Q: What does r²SCAN+rVV10 give for AsCr₂K₂Se₆ [C2/m]?
A: The μ0M is 0.21 T.

Task: estimate the r²SCAN result for AuCa₂ClO₂ [R-3m].
Answer: average volume of calcium atoms by Bader partitioning 12.7 Å3, average volume of gold atoms by Bader partitioning 28.2 Å3, average volume of oxygen atoms by Bader partitioning 15.3 Å3 and average volume of chlorine atoms by Bader partitioning 29.0 Å3

Task: estimate the r²SCAN result for AgBaIn₂ [R3m].
Answer: average QTAIM charge of Ba 1.24 e, average QTAIM charge of Ag -0.62 e and average QTAIM charge of In -0.31 e

Q: What does HSE give for AgAuPd₂ [R3m]?
A: The calculated bandgap energy is 0.0 eV.

Task: estimate the r²SCAN result for BeHfS₅Sr₂ [Cmc2₁].
Answer: calculated bandgap energy 1.4 eV

Q: What does r²SCAN give for AuCa₆Pd₃ [P2₁/m]?
A: The dNN(Pd–Pd) is 2.82 Å, the Ca–Pd nearest-neighbor distance is 2.84 Å and the Pd–Au nearest-neighbor distance is 2.90 Å.

Task: estimate the r²SCAN+rVV10 shifted to the HSE06 gap result for Br₄CuTl₂ [P4/mmm].
Answer: refractive index at 589 nm (E ⊥ c) 1.37 and index of refraction along c at a wavelength of 589 nm 2.01

Q: What does r²SCAN give for In₂La₂NiPt₃ [P3m1]?
A: The Fermi-level density of states g(EF) in the presence of SOC is 0.51 per eV per atom.

Q: What does r²SCAN+rVV10 give for ScSe₄Y₂ [Imma]?
A: The average QTAIM charge of Y is 1.86 e, the average QTAIM charge of Sc is 1.72 e and the average QTAIM charge of Se is -1.36 e.

Q: What does r²SCAN give for MnPd₆Pt [Fm-3m]?
A: The Mn magnetic moment is 4.29 Bohr magnetons, the Pd magnetic moment is 0.33 Bohr magnetons and the Pt magnetic moment is 0.41 Bohr magnetons.

Q: What does r²SCAN+rVV10 give for KAgSe [P4/nmm]?
A: The number of electrons in occupied 3p states per K atom is 6.0, the barycentre of the filled part of the K 3p band referenced to the valence band edge Ev is -14.06 eV, the number of electrons in occupied 4d states per Ag atom is 9.9, the barycentre of the filled part of the Ag 4d band referenced to the valence band edge Ev is -3.57 eV, the number of electrons in occupied 4p states per Se atom is 5.1 and the barycentre of the filled part of the Se 4p band referenced to the valence band edge Ev is -2.17 eV.

Task: estimate the r²SCAN result for the 119Sn Mössbauer resonance in Pt₂Rh₈Sn [C2/m].
Answer: isomeric shift of Sn referred to CaSnO₃ or SnO₂ 1.24 mm/s, ΔEQ(Sn) -0.13 mm/s, Vzz at the Sn nucleus 1.52 ×10²¹ V/m² and asymmetry parameter of the electric field gradient at Sn 0.62